DFT results

antiparallel bilayer of GaSe-type AlTe on InSe in AbbA AccA stacking, sites lettered from the bottom, anions in capitals, strained to a common lattice; r2SCAN+rVV10 (remark: not checked against measurements); energy relative to AbbA BaaB stacking: 79.95 meV per unit cell; interlayer distance between facing atomic planes: 4.096 Å; out-of-plane potential difference (top minus bottom, in vacuum): 61.0 mV
bilayer of GaSe-type In2SSe (Se-In-In-S from the bottom) on InSe midway between AbbA BaaB and AbbA CbbC stacking, sites lettered from the bottom, anions in capitals, strained to a common lattice; r2SCAN+rVV10 (remark: not checked against measurements); energy relative to AbbA BaaB stacking: 18.04 meV per unit cell; interlayer distance between facing atomic planes: 3.276 Å; out-of-plane potential difference (top minus bottom, in vacuum): -175.0 mV
antiparallel bilayer of GaS midway between AbbA BaaB and AbbA CbbC stacking, sites lettered from the bottom, anions in capitals; optB86b-vdW (remark: not checked against measurements; sensitive to the choice of valence shells); energy relative to AbbA BaaB stacking: 12.86 meV per unit cell; interlayer distance between facing atomic planes: 3.237 Å
an antiparallel bilayer of GaSe in AbbA CbbC stacking, sites lettered from the bottom, anions in capitals; LDA (remark: not checked against measurements); energy relative to AbbA BaaB stacking: 0.40 meV per unit cell; interlayer distance between facing atomic planes: 3.066 Å; rigid-layer shear mode frequency: 14.6 cm^-1; rigid-layer breathing mode frequency: 23.5 cm^-1